Simulation summary

| crystal | symmetry | system | method | specific surface energy [J/m^2] |
|---|---|---|---|---|
| InCuAg₂(112̄0) surface | P3m1, #156 | 8.9-Å-thick slab | PET-OMAD-S (machine-learned potential) | 0.69 |